When the reaction Y-O-H* + GaMe3 → Y-O-GaMe2* + CH4 (next cycle's ligand exchange; following O-H* + YCp3 → O-Y(C5H5)2* + CpH and then O-Y(C5H5)2* + H2O → O-Y(C5H5)(OH)* + CpH and then O-Y(C5H5)(OH)* + H2O → O-Y(OH)2* + CpH; the grafted Y is bonded to three O and one OH of the surface) on α-cristobalite SiO2(101) slab with 4.9 single Si–OH groups per square nanometer of surface (periodic cell with a 1.63 nm² cross section) is calculated with r²SCAN+rVV10 (remark: a surface group had already gained or lost an atom, unlike in the equation; the starting fragment isn't quite the equation's; charges from the smooth valence density), the Bader charge on the reacting O atom in the transition state is -1.33 e, the Bader charge on the reacting H atom in the transition state is 0.43 e, the Bader charge on the reacting Ga atom in the transition state is 1.43 e and the Bader charge on the reacting C atom in the transition state is -0.33 e.